orthorhombic NbNi₂B₄ (space group #71) | r2SCAN | CIELAB lightness: 76 | CIELAB red-green coordinate a*: 0.00 | b*: 6 | C* value in CIELAB color space: 6